the aqueous half-reaction [VOF5]²⁻ + H⁺ + e⁻ ⇌ [VF5(OH)]²⁻; r²SCAN-D4/SMD//B3LYP-D4 with no outer waters (remark: the same calculation in ωB97M-V/SMD missed its lab check; the method's mean absolute error on like measurements is 0.26 V); standard reduction potential vs. SHE: 0.35 V
aqueous half-reaction [WOF5(OH)]²⁻ + H⁺ + e⁻ ⇌ [WOF5]²⁻ + H2O; r²SCAN-D4/SMD//B3LYP-D4 with 12 explicit outer waters (remark: the method's mean absolute error on like measurements is 0.30 V); standard reduction potential vs. SHE: -0.12 V